Q: What does HSE06 at r2SCAN's lattice give for the As$_\text{Ga}$–C$_\text{As}$ pair in zincblende GaAs (F-43m, No. 216) (-1 charge state, C_3v configuration) (remark: the cell may be too small)?
A: The average C–Ga bond length (3 bonds of the defect C, 64-site supercell, single k-point) is 2.059 Å.